Ca₄In₃Ga (space group P4/mmm); DFT (r2SCAN); product of resistivity and electron mean free path along the least favourable axis: 15.2 ×10⁻¹⁶ Ω m²
AcMg₄In₂ (space group R-3m); DFT (r2SCAN); hyperbolic bandwidth: 0.00 eV; average interband dielectric loss factor ε″ over the 800–2500 nm band: 30
Li₃TiF₈ (space group Cmcm); DFT (r2SCAN); VBM offset between the two spin channels: 0.05 eV; opposite-spin conduction band edge above the CBM: 3.22 eV
Nb₅B₂Sb (space group I4/mcm); DFT (r2SCAN); principal EFG component Vzz at the B site: 0.75 ×10²¹ V/m²; asymmetry parameter of the electric field gradient at B: 0.00; size of the B NMR quadrupolar coupling CQ: 0.740 MHz; max. NQR freq. (B): 0.370 MHz; principal EFG component Vzz at the Sb site: 8.42 ×10²¹ V/m²; asymmetry parameter of the electric field gradient at Sb: 0.00